First-principles data

Within HSE06, Ge on Ga's site next to a vacancy of Ga in wurtzite GaN (space group P63mc) (charge -1, spin 1/2, about Cs symmetry, nucleus: Ga with 4 N at 1.92 to 1.98 Å, 1.92 Å from the atom with the most spin, mean of 2 alike) (remark: the isotropic part lacks core polarization) is found to have a principal ⁶⁹Ga hyperfine value (smallest in size) of -94.8 MHz, a principal ⁶⁹Ga hyperfine value (middle in size) of -97.2 MHz and a principal ⁶⁹Ga hyperfine value (largest in size) of -98.2 MHz.

Within HSE06, Ga on Zn's site next to a vacancy of In in InGaZnO4 (space group P2/m) (Ga and Zn ordered in rows, charge -1, spin 1/2, on the In site with 6 O at a mean 2.19 Å, about Cs symmetry, nucleus: Ga with 5 O at 1.85 to 2.17 Å, 4.63 Å from the atom with the most spin, mean of 2 alike) (remark: the isotropic part lacks core polarization) is found to have a principal ⁶⁹Ga hyperfine value (smallest in size) of -2.30 MHz, a principal ⁶⁹Ga hyperfine value (middle in size) of -3.01 MHz and a principal ⁶⁹Ga hyperfine value (largest in size) of -3.10 MHz.

Within HSE06, an interstitial C atom (C_i) in β-Ga2O3 (space group C2/m, No. 12) (charge +3, spin 1/2, about Cs symmetry, nucleus: Ga with 6 O at 1.92 to 2.10 Å, 4.59 Å from the atom with the most spin) (remark: this charge is never the stable one; the isotropic part lacks core polarization) is found to have a principal ⁶⁹Ga hyperfine value (smallest in size) of 19.8 MHz, a principal ⁶⁹Ga hyperfine value (middle in size) of 19.8 MHz and a principal ⁶⁹Ga hyperfine value (largest in size) of 22.9 MHz.